- ferroelectric t-BaTiO3(001) (P4mm) between (001)-oriented aluminum plates with no voltage across them, 17 cation planes thick, ending in TiO2, fcc Al strained to fit the film, abrupt single-domain model, planes counted from the interface that the polarization points away from: r²SCAN+rVV10 (remark: not checked against measurements) out-of-plane polar cation-anion offset in cation plane 1 0.24 Å, out-of-plane polar cation-anion offset in cation plane 2 0.16 Å, out-of-plane polar cation-anion offset in cation plane 3 0.17 Å, out-of-plane polar cation-anion offset in cation plane 4 0.14 Å, out-of-plane polar cation-anion offset in cation plane 5 0.15 Å, out-of-plane polar cation-anion offset in cation plane 6 0.13 Å
- amorphous HfO2 with 6.7 OH per nm², reaction O-[C4H12NSi]* + HfCp2Cl2 → O-Hf(C5H5)2Cl* + [C4H12NSi]Cl (HfCp2Cl2 = dichlorobis(cyclopentadienyl)hafnium) at a full inhibitor layer of bis(dimethylamino)dimethylsilane (bound by SiMe2(NMe2)2 + H* → SiC4H12N* + C2H7N; 1.7 per nm²), less one molecule per cell,, 1.19 nm² cell: HSE06-D3(BJ)//r²SCAN+rVV10 (remark: not checked against measurements; one patch of a glass that a learned potential made) reaction energy (from the separated reactants to the adsorbed products) 0.78 eV, reaction energy (from the separated reactants to the separated products) 0.74 eV
- H-terminated Si(110), reaction H* + H* → H2(g) (recombinative desorption) at two bonded surface atoms (Si-H and Si-H), lateral cell area of 1.25 nm²: RPBE//r²SCAN+rVV10 (remark: not checked against measurements) reaction energy (to the separated products) 1.88 eV, reaction energy (to the adsorbed products, before desorption) 1.91 eV, desorption energy of the gaseous product -0.03 eV
- wurtzite aluminum nitride, germanium substitutional on aluminum (Ge_Al), charge -1, defect conc. 1E20 cm-3, w/o free-carrier scattering: PBEsol (partly with r²SCAN force constants) + T-matrix and Boltzmann transport (remark: the same calculation in r2SCAN missed its lab check on dopants that give free carriers; the defect's scattering is probably a little low) mean phonon-defect scattering rate (2 THz) 31 ns⁻¹, mean phonon-defect scattering rate (3 THz) 210 ns⁻¹, mean phonon-defect scattering rate (4 THz) 67 ns⁻¹, mean phonon-defect scattering rate (6 THz) 140 ns⁻¹, mean phonon-defect scattering rate (8 THz) 130 ns⁻¹, mean phonon-defect scattering rate (12 THz) 150 ns⁻¹